Calculated properties

Crystal; Symmetry; Case; Method; Result
Ni2LiP2; I4/mmm, #139; +1.5% biaxial strain parallel to (001); PET-OMat-S (machine-learned potential); lowest zone-center optical phonon frequency (negative if imaginary) 138.1 cm-1
Pt5Mg; Cmmm, #65; +0.75% [100] uniaxial strain; PET-OMAD-S (machine-learned potential); lowest zone-center optical phonon frequency (negative if imaginary) 89.89 cm-1
In3Zr; I4/mmm, #139; +1.2% biaxial strain parallel to (001); DFT-HSE06; lowest zone-center optical phonon frequency (negative if imaginary) 76.23 cm-1
ordered Cd0.75Zn0.25Se0.75Te0.25; Cm, #8; +1.5% [100] uniaxial strain; DFT-HSE06; lowest zone-center optical phonon frequency (negative if imaginary) 33.69 cm-1
NiLaSi2; R-3m, #166; with the lattice vectors of SrNiSi2; DFT-r2SCAN; "lowest zone-center optical phonon frequency (negative if imaginary) 119.7 cm-1; phonon resistivity ρph perpendicular to c at room temperature 18.98 micro-ohm cm; ρc (phonon-limited, 300 K) 30.12 micro-ohm cm; electron-phonon coupling constant λ 0.342; mean free path of electrons at room temperature 7.621 nm"
Ni2NbCd; P4/mmm, #123; -; DFT-PBEsol; lowest zone-center optical phonon frequency (negative if imaginary) 114.3 cm-1
ZnBaO2; Cmcm, #63; -; DFT-r2SCAN; "lowest zone-center optical phonon frequency (negative if imaginary) 82.98 cm-1; ε∞ (isotropic average) 4.126; long-wavelength refractive index n∞ averaged over polarisation directions 2.031"
BaMg2N2; P-3m1; at 6 GPa; DFT-r2SCAN; "lowest zone-center optical phonon frequency (negative if imaginary) 86.65 cm-1; average lattice thermal conductivity at room temperature 9.120 W/m·K; lattice thermal conductivity perpendicular to the c axis at room temperature 10.81 W/m·K; c-axis lattice thermal conductivity at room temperature 5.746 W/m·K; isotopically pure lattice thermal conductivity κ_pure at room temperature, averaged over x, y and z 9.306 W/m·K"